Simulation summary

Q: What does SG4 give for monoclinic Ba2Zr3O8(110) (C2/m) (5.7 Å film)?
A: The ionization potential (IP) is 4.85 eV.

Task: estimate the GAM result for trigonal SrCa2Te3(10-10) (P-3m1) (11.8 Å film).
Answer: ionization potential (IP) 3.64 eV

Task: estimate the PBEsol+D3 result for hexagonal CsZnAs(11-20) (P-6m2) (6.3 Å film).
Answer: ionization potential (IP) 3.19 eV

Q: What does r2SCAN give for the (110) surface of BaCaZnAs2 (Cmc21) (16.7 Å film)?
A: The ionization potential (IP) is 2.92 eV.

Task: estimate the HSE06 result for monoclinic InAl4PAs4(010) (Cm) (8.1 Å film).
Answer: ionization potential (IP) 5.82 eV

Q: What does PBEsol give for a sheet of CaPb2O2Cl2?
A: The ionization potential (IP) is 6.10 eV.

Task: estimate the r2SCAN result for trigonal MgZn2O3(10-10) (P-3m1) (7.8 Å film).
Answer: ionization potential (IP) 6.26 eV

Task: estimate the HSE06 result for orthorhombic BiAsS3(010) (Pnma) (3.8 Å film).
Answer: ionization potential (IP) 6.09 eV

Q: What does HSEsol give for tetragonal Cs2PbCl2At2(100) (I4/mmm) (11.3 Å film)?
A: The ionization potential (IP) is 5.76 eV.

Task: estimate the r2SCAN result for triclinic SnZnO2(001) (P-1) (22.2 Å film).
Answer: ionization potential (IP) 5.44 eV

Q: What does PBEsol give for the (11-20) surface of Pb4CdS3Se2 (R3m) (4.2 Å film)?
A: The ionization potential (IP) is 4.94 eV.

Q: What does LDA give for orthorhombic InGaAl3Sb5(010) (Imm2) (8.8 Å film)?
A: The ionization potential (IP) is 4.86 eV.